Simulation summary

| Compound | Space group | Theory | Volume [Å³/atom] |
|---|---|---|---|
| Hf2ZnSb3 | No. 115 | r2SCAN | 22.1 |
| Y3Rh2Cd3 | No. 189 | r2SCAN | 22.5 |
| Pr3Ni4As4 | No. 71 | r2SCAN | 18.4 |
| SrIn2Bi2 | No. 194 | r2SCAN+rVV10 | 35.5 |